{"formula": "monoclinic (P21/c) HfO2 with La on 6.25% of cation sites and H on 3.12% of anion sites", "case": "zero stress, one Hf30La2O62H2 special quasirandom structure (SQS)", "xc": "DFT-PBEsol", "orientationally averaged static dielectric constant, clamped cell": 18.9, "minimum principal static dielectric constant (clamped, constant strain)": 15.7, "median principal value of the static relative permittivity tensor, constant strain": 19.7, "highest principal static k value at fixed strain": 21.3}
{"formula": "ZrO2:C in the monoclinic P21/c phase, C on 3.12% of the anion sublattice, compensating V_O on 3.12% of sites", "case": "supercell of Zr32C2O60, σij = 0 for all components", "xc": "DFT (r2SCAN)", "orientationally averaged static dielectric constant, clamped cell": 20.1, "minimum principal static dielectric constant (clamped, constant strain)": 17.9, "median principal value of the static relative permittivity tensor, constant strain": 21.2, "highest principal static k value at fixed strain": 21.3}
{"formula": "Sr-doped polar orthorhombic (Pca2_1) Hf0.5Zr0.5O2 with Sr on 3.12% of cation sites, compensating vacancies on 1.56% and uncompensated vacancies on 1.56% of the O sites", "case": "zero stress, one Zr16Hf15SrO62 special quasirandom structure (SQS)", "xc": "DFT (LDA)", "remark": "not checked against measurements", "orientationally averaged static dielectric constant, clamped cell": 23.9, "average high-frequency dielectric constant ε∞": 5.51, "clamped static relative permittivity along a (long axis)": 21.3, "κ along b (static, fixed strain)": 25.6, "static dielectric constant parallel to the polarization axis c at constant strain": 24.8}
{"formula": "La–Y co-doped polar o-phase Hf0.5Zr0.5O2 (Pca2_1) with La on 6.25% and Y on 6.25% of cation sites, compensated by vacancies on 3.12% of O sites", "case": "zero stress, one Hf14Zr14La2Y2O62 special quasirandom structure (SQS)", "xc": "DFT (r2SCAN)", "orientationally averaged static dielectric constant, clamped cell": 25.0, "clamped static relative permittivity along a (long axis)": 21.6, "κ along b (static, fixed strain)": 25.8, "static dielectric constant parallel to the polarization axis c at constant strain": 27.5}
{"formula": "(Ga, V)-codoped t-ZrO2 (P42/nmc) with dopants on 3.12% and 3.12% of cation sites, respectively", "case": "zero stress, one Zr30GaVO64 special quasirandom structure (SQS)", "xc": "DFT-PBEsol", "remark": "the same calculation in r2SCAN+rVV10 missed its lab check", "orientationally averaged static dielectric constant, clamped cell": 45.5, "minimum principal static dielectric constant (clamped, constant strain)": 21.3, "median principal value of the static relative permittivity tensor, constant strain": 56.1, "highest principal static k value at fixed strain": 59.0}
{"formula": "rutile TiO2 with 1 Y_Ti and 1 Li_i per 16-f.u. cell", "case": "lowest-energy arrangement identified, unstressed, P1, a ≤ b in the ideal rutile setting, single-domain constant-strain response at 0 K", "xc": "DFT (LDA)", "remark": "the same calculation in r2SCAN+rVV10 missed its lab check; the rutile cell can't hold a distortion that may lower it; undoped rutile TiO2 comes out much too soft", "average total (electronic + ionic) dielectric constant": 160, "static relative permittivity along the a axis": 133, "b-axis static dielectric constant": 147, "static permittivity εc": 201}
{"formula": "Se-substituted polar orthorhombic HfO2 (Pca2_1) with Se on 3.12% of the anion sites", "case": "supercell of Hf32O62Se2, σij = 0 for all components", "xc": "DFT (LDA)", "orientationally averaged static dielectric constant, clamped cell": 23.6, "clamped static relative permittivity along a (long axis)": 20.5, "κ along b (static, fixed strain)": 24.2, "static dielectric constant parallel to the polarization axis c at constant strain": 26.2}